tetragonal Ga1 Hf4 Pd1 [P4/mcc]
functional: DFT-r2SCAN
mean Hf Bader volume: 18.7 Å^3
mean Pd Bader volume: 21.6 Å^3
mean Ga Bader volume: 21.1 Å^3

tetragonal ordered IrIn₀.₂Ga₀.₈ [P4/mmm]
functional: DFT-r2SCAN
n(Ga 4s) per atom summed over filled states: 1.0
occupied Ga 4s band center relative to the Fermi level: -8.57 eV
n(Ga 4p) per atom summed over filled states: 2.2
occupied Ga 4p band center relative to the Fermi level: -5.39 eV

triclinic C₁₉H₁₆N₂OS [P1]
functional: r²SCAN+rVV10
formation energy per atom: -0.05 eV atom⁻¹

cubic Br6 Pb1 Pd1 Rb2 [Fm3̄m]
functional: r²SCAN+rVV10
volume: 33.5 A^3/atom

rhombohedral Ca3 O6 Pt1 [R3̄]
functional: DFT-r2SCAN
Ca-site Vzz: -1.86 ×10²¹ V/m²
quadrupole asymmetry parameter for calcium: 0.26
magnitude of CQ(Ca): 1.84 MHz
frequency of the uppermost Ca NQR line: 0.391 MHz

C4H14F6N2O6P2U2 [P21/c]
functional: r²SCAN+rVV10
n(O 2p) per atom summed over filled states: 4.9
occupied O 2p band centre relative to the VBM: -4.85 eV
n(F 2p) per atom summed over filled states: 5.5
occupied F 2p band centre relative to the VBM: -5.13 eV

cubic Cr4 Mn1 Se8 Zn1 [F4̄3m]
functional: DFT-r2SCAN
Curie temperature TC: 157 K
mean-field estimate of the ordering temperature: 259 K
paramagnetic Curie temperature θp: 230 K
bandwidth of the spin-wave dispersion: 69 meV
magnon stiffness constant D: 49 meV Å²
exchange stiffness parameter: 1.1 pJ/m

hexagonal Br1 Eu1 H1 S1 [P6₃mc]
functional: r²SCAN + SOC
spin-only saturation magnetization μ₀M_s: 0.79 T